Calculated properties

Cd on Si's site in 3C-SiC [F-43m] (charge +1, 3 unpaired electrons) was studied in PBEsol (partly with r2SCAN force constants) + T-matrix (remark: not checked against measurements; the defect's scattering is probably a little low; a charged defect's resonance can depend on the cell's size; leaves out scattering by the defect's spin or reorientation; from a small supercell, whose images affect the defect strongly; sensitive to a small gap between the defect's levels), where its first (lowest) phonon-scattering resonance frequency, from phase shifts, whether sharp or broad equals 3.7 THz.